According to r2SCAN+rVV10, monoclinic Hf0.5Zr0.5O2, space group P21/c, doped with barium (3.12% of cation sites) and containing 1.56% compensating oxygen vacancies (clamped to the polar phase's (111) plane at 0% biaxial strain, in its own lowest orientation, one quasi-random Zr16Hf15BaO63 cell) (remark: not checked against measurements; the monoclinic phase is strongly distorted; linear only in small fields) has a mean static permittivity (at fixed strain) of 26.5, a static permittivity normal to the film (at fixed strain, with its long axis at about 55° to the film's normal, its twofold axis at about 55° to the film's normal and the normal within its acute angle) of 25.5, a lowest principal static permittivity (at fixed strain) of 17.3, a middle principal static permittivity (at fixed strain) of 24.5 and a highest principal static permittivity (at fixed strain) of 37.7.

At the DFT (LDA) level, Ti-doped tetragonal HfO2 (P42/nmc) with 12.5% of the cation sites substituted (stress-free, one quasi-random Hf28Ti4O64 cell) (remark: the same calculation in r2SCAN+rVV10 missed its lab check; the tetragonal cell is distorted, and is tetragonal only on average; the cell is held, and may deform if free; linear only in small fields) shows a mean static permittivity (at fixed strain) of 35.1, a lowest principal static permittivity (at fixed strain) of 19.0, a middle principal static permittivity (at fixed strain) of 40.2 and a highest principal static permittivity (at fixed strain) of 46.2.

At the DFT (LDA) level, TiO2 in its anatase form ((100) film at +3% biaxial strain, space group Imma, the ideal anatase cell's axes, single domain at 0 K and fixed strain) (remark: the same calculation in r2SCAN+rVV10 missed its lab check) shows a mean static permittivity of 59.1, a static permittivity normal to the film of 41.4, a static permittivity along a of 41.4, a static permittivity along b of 108 and a static permittivity along c of 27.6.

According to DFT-PBEsol, Mg-doped polar orthorhombic ZrO2 (Pca2₁) with Mg on 9.38% of cation sites and charge-compensating vacancies on 4.69% of O sites (stress-free, one quasi-random Zr29Mg3O61 cell) (remark: a more distorted form of the stress-free polar phase is lower) has a mean static permittivity (at fixed strain) of 28.5, a static permittivity along the long axis a (at fixed strain) of 22.4, a static permittivity along b (at fixed strain) of 27.2 and a static permittivity along the polar axis c (at fixed strain) of 35.9.

At the DFT-r2SCAN level, La-doped polar orthorhombic ZrO2 (Pca2₁) with La on 6.25% of cation sites and charge-compensating vacancies on 1.56% of O sites ((111) film at -2% biaxial strain, one quasi-random Zr30La2O63 cell) (remark: not checked against measurements) shows a mean static permittivity (at fixed strain) of 26.7, a static permittivity normal to the film (at fixed strain) of 28.7, a mean optical permittivity of 4.98, a static permittivity along the long axis a (at fixed strain) of 22.2, a static permittivity along b (at fixed strain) of 27.0 and a static permittivity along the polar axis c (at fixed strain) of 31.0.

At the DFT-HSE06 level, tetragonal ZrO2 in P42/nmc with Al at 6.25% and Ce at 3.12% of the cation sites and O vacancies at 1.56% of the O sites for charge neutrality (stress-free, one quasi-random Zr29Al2CeO63 cell) (remark: the same calculation in r2SCAN+rVV10 missed its lab check; the tetragonal cell is distorted, and is tetragonal only on average) shows a mean static permittivity (at fixed strain) of 35.9, a lowest principal static permittivity (at fixed strain) of 20.3, a middle principal static permittivity (at fixed strain) of 42.5 and a highest principal static permittivity (at fixed strain) of 44.8.

At the DFT-PBEsol level, an anatase TiO2/SiO2 (100) superlattice (1 and 1 cation planes in turn, stress-free, space group P21/m, the ideal anatase cell's axes, single domain at 0 K and fixed strain) (remark: the same calculation in r2SCAN+rVV10 missed its lab check) shows a mean static permittivity of 14.5, a static permittivity normal to the layers of 15.3, a static permittivity along a of 15.4, a static permittivity along b of 17.2 and a static permittivity along c of 10.9.

At the r2SCAN+rVV10 level, monoclinic Hf0.5Zr0.5O2, space group P21/c, doped with magnesium (3.12% of cation sites) and containing 1.56% compensating oxygen vacancies (clamped to the polar phase's (001) plane at -1% biaxial strain, in its own lowest orientation, one quasi-random Zr16Hf15MgO63 cell) (remark: not checked against measurements) shows a mean static permittivity (at fixed strain) of 17.7, a static permittivity normal to the film (at fixed strain, with its long axis along the film's normal and its twofold axis in the film's plane) of 15.2, a mean optical permittivity of 4.69, a lowest principal static permittivity (at fixed strain) of 14.8, a middle principal static permittivity (at fixed strain) of 18.8 and a highest principal static permittivity (at fixed strain) of 19.5.